{"compound": "AlB2-type MnB2", "space_group": "P6/mmm", "method": "PBEsol+SOC", "mean density of states in a window of roughly ±0.4 eV centred on E_F [states/eV per atom]": 0.268, "maximum local spin moment [Bohr magnetons]": 2.378, "maximum absolute local orbital moment [Bohr magnetons]": 0.003, "lab value": "ordered moment = 2.6 μB (for Mn, 77 K)"}
{"compound": "TiSn2PtSe8", "space_group": "Cm", "method": "r2SCAN+rVV10", "mean density of states in a window of roughly ±0.4 eV centred on E_F [states/eV per atom]": 0.235}
{"compound": "ZrSn3Se6Te2", "space_group": "P3m1", "method": "LDA", "mean density of states in a window of roughly ±0.4 eV centred on E_F [states/eV per atom]": 0.255}
{"compound": "NbW3S3Se5", "space_group": "P3m1", "system": "+2% equibiaxial strain in (0001)", "method": "LDA", "mean density of states in a window of roughly ±0.4 eV centred on E_F [states/eV per atom]": 0.247}
{"compound": "TiZnCu", "space_group": "P6/mmm", "method": "r2SCAN", "mean density of states in a window of roughly ±0.4 eV centred on E_F [states/eV per atom]": 0.518}
{"compound": "Zr2Ti5C3N4", "space_group": "R3m", "method": "r2SCAN", "mean density of states in a window of roughly ±0.4 eV centred on E_F [states/eV per atom]": 0.307}
{"compound": "In2Al4N5P", "space_group": "P3m1", "method": "PBEsol", "mean density of states in a window of roughly ±0.4 eV centred on E_F [states/eV per atom]": 0.054}
{"compound": "Y3Ni4Ge4", "space_group": "Immm", "method": "r2SCAN+rVV10", "mean density of states in a window of roughly ±0.4 eV centred on E_F [states/eV per atom]": 0.554}